According to PBEsol on r2SCAN+rVV10 geometries, PbTiO3 perovskite ((111) orientation, film under 0% biaxial strain, in Cm, with pseudocubic a ≤ b ≤ c) (remark: not checked against measurements) has a site-averaged aa component of the O Born effective charge tensor of -3.34 e, a ⟨Z*bb⟩ of O of -3.34 e and an average dynamical effective charge of oxygen in the c direction of -3.02 e.

At the PBEsol on r2SCAN+rVV10 geometries level, BaTiO3 in the perovskite structure with 1 La and 1 Sc substituting for Ba and Ti, respectively, per 8 f.u. (stress-free crystal modeled by one SQS with R3m symmetry, pseudocubic lattice constants a ≤ b ≤ c) (remark: not checked against measurements) shows a site-averaged aa component of the O Born effective charge tensor of -2.99 e, a ⟨Z*bb⟩ of O of -2.99 e and an average dynamical effective charge of oxygen in the c direction of -2.99 e.

At the PBEsol on r2SCAN+rVV10 geometries level, Ruddlesden-Popper Sr5Ti4O13 with 1 La for Sr and 1 Sc for Ti in 2 formula units (lowest arrangement found, stress-free, space group P1, the ideal Ruddlesden-Popper cell's axes a ≤ b) (remark: not checked against measurements) shows a site-averaged aa component of the O Born effective charge tensor of -3.03 e, a ⟨Z*bb⟩ of O of -3.05 e and an average dynamical effective charge of oxygen in the c direction of -2.91 e.

According to PBEsol on r2SCAN+rVV10 geometries, a superlattice built from repeated rutile TiO2/SnO2 (100) bilayers (fully relaxed P2/m cell, 7/1 cation-plane repeat, ideal rutile coordinate system) (remark: not checked against measurements; the rutile cell can't hold a distortion that may lower it) has a site-averaged aa component of the O Born effective charge tensor of -2.95 e, a ⟨Z*bb⟩ of O of -3.01 e and an average dynamical effective charge of oxygen in the c direction of -3.62 e.

According to PBEsol on r2SCAN+rVV10 geometries, a cell of 16 CaO formula units in the NaCl structure with 8 Be substituting for Ca (SG P1, 1 SQS cell, unstressed, pc axes a ≤ b ≤ c) (remark: not checked against measurements; the rock-salt cell is probably only metastable; the rock-salt cell is partly reconstructed) has a site-averaged aa component of the O Born effective charge tensor of -1.95 e, a ⟨Z*bb⟩ of O of -1.94 e and an average dynamical effective charge of oxygen in the c direction of -2.09 e.

At the PBEsol on r2SCAN+rVV10 geometries level, defective rutile TiO2 with 4 Ti substituted by V and 1 additional Ti atom removed in a cell of 12 formula units (most stable of the configurations tested, unstressed P1 structure, axes as in ideal rutile with a ≤ b) (remark: not checked against measurements) shows a site-averaged aa component of the O Born effective charge tensor of -2.73 e, a ⟨Z*bb⟩ of O of -2.71 e and an average dynamical effective charge of oxygen in the c direction of -3.18 e.